Computed values

- triclinic RbSO4F (#2): HSE06 hybrid DFT calculated least direct gap 5.20 eV